{"compound": "SbAsTe₃", "space_group": "P2₁/m", "method": "optB88-vdW", "remark": "doubtful: it includes the strain energy of another functional's geometry", "formation energy [eV per atom]": 0.00}
{"compound": "C16H4F6P2S2", "space_group": "P-1", "method": "SevenNet-0+D3(BJ) (machine-learned potential)", "formation energy [eV per atom]": -0.27}
{"compound": "zirconium niobium molybdenum sulfide ZrNb₂MoS₈", "space_group": "P3m1", "method": "rev-vdW-DF2", "formation energy [eV per atom]": -1.20}
{"compound": "C₆H₆Te₆", "space_group": "P2₁/c", "method": "rVV10", "formation energy [eV per atom]": 0.29}
{"compound": "CsKPdSe2", "space_group": "Imm2", "method": "LDA", "remark": "doubtful: it includes the strain energy of another functional's geometry", "formation energy [eV per atom]": -0.90}
{"compound": "molybdenum zirconium nitride MoZr₂N", "space_group": "Immm", "method": "rMS-RPBEl", "remark": "doubtful: it includes the strain energy of another functional's geometry", "formation energy [eV per atom]": -0.59}
{"compound": "Au₂As₂SeS", "space_group": "Pc", "method": "rev-vdW-DF2", "formation energy [eV per atom]": -0.08}
{"compound": "GaB₄NP₄", "space_group": "R3m", "method": "HSE06", "formation energy [eV per atom]": -0.09}
{"compound": "hafnium zirconium vanadium sulfide HfZrVS₆", "space_group": "Cm", "system": "ferromagnetic", "method": "BEEF-vdW", "remark": "doubtful: it includes the strain energy of another functional's geometry", "formation energy [eV per atom]": -1.32}
{"compound": "ordered InSb₀.₅As₀.₅", "space_group": "P4̄m2", "method": "LDA", "formation energy [eV per atom]": -0.14}
{"compound": "SbAl3N2P2", "space_group": "P3m1", "method": "HSE06", "remark": "doubtful: it includes the strain energy of another functional's geometry", "formation energy [eV per atom]": -0.42}
{"compound": "ordered Cd₀.₂Mg₀.₈O", "space_group": "I4/mmm", "method": "r2SCAN", "formation energy [eV per atom]": -2.59}
{"compound": "K₂CrSi₃O₉", "space_group": "P1", "method": "PBE+U", "formation energy [eV per atom]": -2.82}
{"compound": "Sc-Ag-Au-Al compound Sc₄Ag₂AuAl", "space_group": "R3̄m", "method": "HSE06", "formation energy [eV per atom]": -0.51}
{"compound": "copper lead magnesium oxide CuPbMg₂O₄", "space_group": "Pmm2", "method": "LDA", "remark": "doubtful: it includes the strain energy of another functional's geometry", "formation energy [eV per atom]": -1.78}
{"compound": "Ag-Ga-Au compound Ag₁₂Ga₃Au", "space_group": "Fmm2", "method": "r2SCAN", "formation energy [eV per atom]": -0.01}